chalcopyrite MgSiAs2 (I-42d), +2.25% shear strain between [100] and [001] / TASK / onset of strong absorption (10 per μm): 3.320 eV / reflectance at 589 nm: 23.75 % / refractive index at 589 nm: 2.901 / extinction coefficient at 589 nm: 0.000 / refractive index at 193 nm: 1.900 / extinction coefficient at 193 nm: 2.460
Hf1 S3 Se5 Sn3 (#156), -1% (0001) biaxial strain / DFT-HSE06 / onset of strong absorption (10 per μm): 2.413 eV / reflectance at 589 nm: 30.16 % / refractive index at 589 nm: 3.432 / extinction coefficient at 589 nm: 0.120 / refractive index at 193 nm: 2.493 / extinction coefficient at 193 nm: 2.280
Au1 Cl3 (#14) / HSE06+D3(BJ) / onset of strong absorption (10 per μm): 2.818 eV / reflectance at 589 nm: 16.81 % / refractive index at 589 nm: 2.390 / extinction coefficient at 589 nm: 0.000 / refractive index at 193 nm: 0.910 / extinction coefficient at 193 nm: 0.229
H2 La1 O4 Yb1 (#6), -0.8% (100) biaxial strain / DFT-r2SCAN / onset of strong absorption (10 per μm): 5.444 eV / reflectance at 589 nm: 10.22 % / refractive index at 589 nm: 1.940 / extinction coefficient at 589 nm: 0.000 / refractive index at 193 nm: 2.475 / extinction coefficient at 193 nm: 0.609
chalcopyrite CuAlS2, -2% (110) biaxial strain / DFT-HSE06 / onset of strong absorption (10 per μm): 4.206 eV / reflectance at 589 nm: 17.93 % / refractive index at 589 nm: 2.469 / extinction coefficient at 589 nm: 0.000 / refractive index at 193 nm: 2.332 / extinction coefficient at 193 nm: 1.179; vs observed: unstrained CuAlS2 (chalcopyrite, I-42d): refractive index 2.4
Se1 Te1 Zr1 (#24) / DFT-PBEsol / onset of strong absorption (10 per μm): 1.551 eV / reflectance at 589 nm: 38.03 % / refractive index at 589 nm: 3.754 / extinction coefficient at 589 nm: 1.276 / refractive index at 193 nm: 1.482 / extinction coefficient at 193 nm: 1.250
Al1 As8 Ga4 In3 (#6) / TASK / onset of strong absorption (10 per μm): 2.650 eV / reflectance at 589 nm: 29.20 % / refractive index at 589 nm: 3.342 / extinction coefficient at 589 nm: 0.172 / refractive index at 193 nm: 1.961 / extinction coefficient at 193 nm: 2.704
SbN9 (R-3), at 2 GPa / rev-vdW-DF2 / onset of strong absorption (10 per μm): 3.211 eV / reflectance at 589 nm: 20.89 % / refractive index at 589 nm: 2.684 / extinction coefficient at 589 nm: 0.000 / refractive index at 193 nm: 1.089 / extinction coefficient at 193 nm: 2.077
KBiHf2O6 (R3) / MVS / onset of strong absorption (10 per μm): 4.736 eV / reflectance at 589 nm: 13.03 % / refractive index at 589 nm: 2.130 / extinction coefficient at 589 nm: 0.000 / refractive index at 193 nm: 2.644 / extinction coefficient at 193 nm: 1.098
Ca3 F2 Sn1 (#63), pressure: 1 GPa / DFT-HSE06 / onset of strong absorption (10 per μm): 1.883 eV / reflectance at 589 nm: 49.47 % / refractive index at 589 nm: 4.898 / extinction coefficient at 589 nm: 1.996 / refractive index at 193 nm: 0.933 / extinction coefficient at 193 nm: 1.295
β-BeO, +2% (100) biaxial strain / DFT-PBEsol / onset of strong absorption (10 per μm): 7.559 eV / reflectance at 589 nm: 7.570 % / refractive index at 589 nm: 1.759 / extinction coefficient at 589 nm: 0.000 / refractive index at 193 nm: 1.976 / extinction coefficient at 193 nm: 0.000; vs observed: unstrained BeO (hexagonal, P63mc): refractive index 1.719 (293 K)
Lu1 O6 Sc3 (#148) / DFT-HSE06 / onset of strong absorption (10 per μm): 6.315 eV / reflectance at 589 nm: 9.913 % / refractive index at 589 nm: 1.919 / extinction coefficient at 589 nm: 0.000 / refractive index at 193 nm: 2.626 / extinction coefficient at 193 nm: 0.234
beta-PbO (Pbcm), -1% uniaxial strain along [010] / rev-vdW-DF2 / onset of strong absorption (10 per μm): 2.562 eV / reflectance at 589 nm: 27.94 % / refractive index at 589 nm: 3.242 / extinction coefficient at 589 nm: 0.035 / refractive index at 193 nm: 1.728 / extinction coefficient at 193 nm: 1.633; vs observed: unstrained PbO (massicot, Pbcm): refractive index 2.51 (at 589 nm)
LaBiAl2O6 (P-3m1) / QSGW / onset of strong absorption (10 per μm): 6.068 eV / reflectance at 589 nm: 11.71 % / refractive index at 589 nm: 2.040 / extinction coefficient at 589 nm: 0.000 / refractive index at 193 nm: 2.713 / extinction coefficient at 193 nm: 0.520
Sb2 Te3 (#11) / r2SCAN+D3(BJ) / onset of strong absorption (10 per μm): 0.783 eV / reflectance at 589 nm: 57.08 % / refractive index at 589 nm: 4.009 / extinction coefficient at 589 nm: 3.503 / refractive index at 193 nm: 1.006 / extinction coefficient at 193 nm: 1.671; vs observed: Sb2 Te3 (trigonal, R-3m): refractive index 9
Ge2 S1 Sn2 Te3 (#99) / v2-sregTM / onset of strong absorption (10 per μm): 0.799 eV / reflectance at 589 nm: 64.89 % / refractive index at 589 nm: 3.825 / refractive index at 193 nm: 1.107 / extinction coefficient at 193 nm: 2.020
In1 O3 Sn1 (#162), -1.6% (0001) biaxial strain / DFT-r2SCAN / onset of strong absorption (10 per μm): 3.207 eV / reflectance at 589 nm: 15.21 % / refractive index at 589 nm: 2.270 / extinction coefficient at 589 nm: 0.124 / refractive index at 193 nm: 1.553 / extinction coefficient at 193 nm: 0.695
ordered ZnSe0.5S0.5 (#26) / GW (G0W0 from PBEsol) / onset of strong absorption (10 per μm): 4.155 eV / reflectance at 589 nm: 18.49 % / refractive index at 589 nm: 2.509 / extinction coefficient at 589 nm: 0.000 / refractive index at 193 nm: 2.612 / extinction coefficient at 193 nm: 1.850
Li3PO4 (P-43m) / DFT-HSE06 / onset of strong absorption (10 per μm): 8.852 eV / reflectance at 589 nm: 4.484 % / refractive index at 589 nm: 1.537 / extinction coefficient at 589 nm: 0.000 / refractive index at 193 nm: 1.646 / extinction coefficient at 193 nm: 0.000; vs observed: Li3PO4 (phase not stated): refractive index 1.555 (at 589 nm, middle principal value)
Ga3 In1 P1 Sb3 (#38) / DFT-r2SCAN / onset of strong absorption (10 per μm): 1.633 eV / reflectance at 589 nm: 41.15 % / refractive index at 589 nm: 4.261 / refractive index at 193 nm: 0.918 / extinction coefficient at 193 nm: 2.400
CsAgCdSe2 (I-4m2), on the lattice of CsAgCdTe2 / evGW0@r2SCAN / onset of strong absorption (10 per μm): 2.980 eV / reflectance at 589 nm: 18.01 % / refractive index at 589 nm: 2.446 / extinction coefficient at 589 nm: 0.243 / refractive index at 193 nm: 2.264 / extinction coefficient at 193 nm: 1.359
Al2 As6 Ga1 In3 (#8) / DFT-r2SCAN / onset of strong absorption (10 per μm): 2.142 eV / reflectance at 589 nm: 35.72 % / refractive index at 589 nm: 3.922 / extinction coefficient at 589 nm: 0.421 / refractive index at 193 nm: 1.285 / extinction coefficient at 193 nm: 2.653
Ca1 F6 S1 (#12) / DFT-r2SCAN / onset of strong absorption (10 per μm): 4.414 eV / reflectance at 589 nm: 7.035 % / refractive index at 589 nm: 1.722 / extinction coefficient at 589 nm: 0.000 / refractive index at 193 nm: 1.455 / extinction coefficient at 193 nm: 0.000
Bi1 Mg2 O6 Sb1 (#148) / DFT-HSE06 / onset of strong absorption (10 per μm): 4.398 eV / reflectance at 589 nm: 11.24 % / refractive index at 589 nm: 2.009 / extinction coefficient at 589 nm: 0.000 / refractive index at 193 nm: 2.423 / extinction coefficient at 193 nm: 0.972